| crystal | space group | method | result |
|---|---|---|---|
| FeHf2ZrN5 | Cmc2_1 | DFT (r2SCAN) | mean atomic volume 12 Å³/atom |
| La2ZrO5 | P2_1/m | DFT (r2SCAN) | heat of formation -3.8 eV per atom |
| MnSe (manganese selenide) | P4/nmm | DFT (r2SCAN) | G 12 GPa; Young's modulus of elasticity 28 GPa |
| FeB3 | P2_1/m | r²SCAN+DMFT at 600 K with a fixed double counting, paramagnetic | paramagnetic DMFT band gap 0.0 eV; maximum root-mean-square z component of the instantaneous local moment in DMFT 1.66 Bohr magnetons; largest long-lived local moment along one axis in paramagnetic DMFT 0.32 Bohr magnetons |
| Zn3Sc2N4 | R-3m | DFT (r2SCAN) | theoretical lowest direct bandgap 1.15 eV |
| GeO2 (germanium dioxide) | Pnma | DD-RSH-CAM with spin-orbit coupling | theoretical difference between the lowest direct and fundamental band gaps (E_dir − Eg) in DD-RSH-CAM 0.19 eV |
| Ca8Ti7SiO24 (-113) | P-1 | DFT (r2SCAN) | γ_surf 1.2 J/m2 |
| MnFe2F8 | Fmmm | r²SCAN+U | net spin moment 0.0 μ_B/atom |